Formula; Symmetry; Case; Method; E_vac − EF [eV]
Pt2Ag5(001) surface; C2/m, #12; film 12.4 angstroms in thickness; vdW-DF2; 4.71